According to PBE+D3, orthorhombic Al4As3Sb [Pmm2] has a theoretical E_gap of 0.83 eV.
According to rSCAN, the (001) surface of VCr2O6 [P42/mnm] (12.8 Å film) has a theoretical E_gap of 0.00 eV.
At the PBE0@PBE level, the trigonal Mg3SSe2 (11-20) surface [P3m1] (6.2 Å thin film) shows a theoretical E_gap of 4.38 eV.
According to DFT (PBE), a sheet of BiSb3Se2Te4 has a theoretical E_gap of 0.65 eV.
According to PBEsol+D3(BJ), AlGaAsSb [Pm] has a theoretical E_gap of 0.00 eV.
According to DFT (PBE), the trigonal Sn2GeSeTe2 (11-20) surface [P3m1] (6.5 Å thin film) has a theoretical E_gap of 0.53 eV.
In the lab, TaNO (P21/c) shows a band gap of 2.5 eV (approximate value). According to HSE06@PBE, β-TaNO [P2_1/c] has a theoretical E_gap of 3.31 eV.
According to PBE0@PBE, a nanosheet of monoclinic Ga5InTe6 [Cm] (1 monolayer) has a theoretical E_gap of 2.82 eV.
At the DFT (LDA) level, the (11-20) surface of In2Bi [P63/mmc] (11.0 Å film) shows a theoretical E_gap of 0.00 eV.
According to DFT (PBEsol), orthorhombic Hf2PbCaO6 [Pmm2] has a theoretical E_gap of 3.25 eV.
According to PBE+D3(BJ), the (101) surface of ZnGa2S4 [I-42m] (4.6 Å film) has a theoretical E_gap of 2.12 eV.
According to DFT (LDA), a nanosheet of rhombohedral Mn2SbPSe6 [R3] (1 monolayer) has a theoretical E_gap of 0.00 eV.